DFT results

Calculations on HoCrO3 (Pnma, no. 62) with r²SCAN+U (remark: without LO-TO splitting) yield a highest optical phonon frequency at Γ of 707 cm⁻¹.
With r²SCAN+rVV10, we obtain for PdGeS3 (C2/m, no. 12) a Pd-projected mean phonon frequency of 152 cm⁻¹, a Ge-projected mean phonon frequency of 206 cm⁻¹ and a S-projected mean phonon frequency of 274 cm⁻¹.
Calculations on hole transport in beta-SeO2 (Pmc21, no. 26) with HSE06+SOC yield a S (600 K, doping 1e+18 cm⁻³) of 724 μV K⁻¹, a S (600 K, doping 1e+19 cm⁻³) of 526 μV K⁻¹, a S (600 K, doping 1e+20 cm⁻³) of 330 μV K⁻¹ and a S (600 K, doping 1e+21 cm⁻³) of 157 μV K⁻¹.
With r²SCAN+SOC, we obtain for CuScAs2O7 (C2, no. 5) (remark: The undoped crystal's own electrons and holes change the coefficient by 10 μV/K or more up to 10¹⁹ per cm³ at 600 K and up to 10²⁰ at 900 K, and the second set's often at heavier doping and lower temperature too. Those values, of which some even have their sign reversed, hang on the gap, and on giving electrons and holes the same relaxation time. r2SCAN usually makes a gap too narrow. HSE06 gives these bands a gap of 2.11 eV; The holes are so heavy that they may hop rather than move in bands, which the calculation assumes) a S_undoped(600 K) of -417 μV K⁻¹ and a S_undoped(900 K) of -302 μV K⁻¹.